| crystal | space group | theory | result |
|---|---|---|---|
| triclinic H2SeO3 | P-1 | r2SCAN+D4 | magnetic moment per atom 0.00 μ_B/atom |
| Tl3VS4 | I-43m | r2SCAN, on the structure from r2SCAN+rVV10 | high-frequency dielectric constant calculated with r2SCAN 7.46 |
| orthorhombic NiMnF8 | Imm2 | r2SCAN+U | E_f -1.92 eV per atom |
| MgAgAs-type LuPtSb | - | HSE | calculated band gap Eg 0.53 eV |